DFT results

Formula  Case  Functional  Remark  EB(Hf 4f7/2) (adsorbate-free surface E_vac = 0, calibrated to one experimental line) [eV]
surface-hydroxylated m-HfO₂(1̄11) (2.3 OH_t and 2.3 OH_br per nm²)  surface Hf atom (bonded to 6 O, and to N of the adsorbate; 1.8 Å below the adsorbate-free surface's top heavy atom) beside intact adsorbed HNEtMe, 0.76 nm⁻² coverage  PBEsol ΔSCF on r²SCAN+rVV10 geometries  its lab check passed, but had no case like this; its calibration, in a metal, may not carry over; less sure for a transition metal in a compound  21.10
OH/H-terminated Ge(100)-(2×1) (one of each per dimer, all OH on the same side of the dimer row)  Hf atom (in Cl3Hf; bonded to 3 Cl, and to 2 O of the surface) of reacted HfCl4 (split into Cl3HHfO (with OH from the slab, on O) and Cl (on Ge)), 0.78 nm⁻² coverage  PBEsol ΔSCF on r²SCAN+rVV10 geometries  its lab check passed, but had no case like this; its calibration, in a metal, may not carry over; other products may be lower; less sure, as electrons probably drifted into a level that the hole pulls down; less sure for a transition metal in a compound  21.33